r²SCAN+U shifted to the HSE06 gap run on Bi7Fe3O21Ti3 [Cm] finished: refractive index at 589 nm normal to the bc plane = 2.39, index of refraction along c at a wavelength of 589 nm = 2.45, index of refraction for b-polarized light (589 nm) = 2.47
r²SCAN shifted to the HSE06 gap run on TlMg(SO4)2 [R-3] finished: ordinary-ray index of refraction at a wavelength of 589 nm = 0.48, index of refraction along c at a wavelength of 589 nm = 1.21
r²SCAN shifted to the HSE06 gap run on Pb3Zn3V2TeO14 [P321] finished: ordinary-ray index of refraction at a wavelength of 589 nm = 2.09, index of refraction along c at a wavelength of 589 nm = 2.10 [experiment: Pb3Zn3V2TeO14 (cheremnykhite): refractive index 1.986 (at 589 nm, least principal value), refractive index 1.997 (at 589 nm, greatest principal value)]
r²SCAN shifted to the HSE06 gap run on HgBeS2 [Pmn21] finished: refractive index na at 589 nm = 2.70, index of refraction for b-polarized light (589 nm) = 2.89, index of refraction along c at a wavelength of 589 nm = 2.71
r²SCAN+U shifted to the HSE06 gap run on CoO2H [R-3m] finished: ordinary-ray index of refraction at a wavelength of 589 nm = 2.29, index of refraction along c at a wavelength of 589 nm = 2.25
r²SCAN shifted to the HSE06 gap run on Zn3ScGaO6 [R3m] finished: ordinary-ray index of refraction at a wavelength of 589 nm = 1.96, index of refraction along c at a wavelength of 589 nm = 1.94
r²SCAN shifted to the HSE06 gap+SOC run on plumbous iodide [P63mc] finished: ordinary-ray index of refraction at a wavelength of 589 nm = 3.09, index of refraction along c at a wavelength of 589 nm = 2.82 [experiment: PbI2 (P-3m1): refractive index 2.8 (at 589 nm, in the basal plane), refractive index 2.13 (at 589 nm, along c)]
r²SCAN shifted to the HSE06 gap run on Ac6PuO12 [R-3] finished: ordinary-ray index of refraction at a wavelength of 589 nm = 2.05, index of refraction along c at a wavelength of 589 nm = 2.01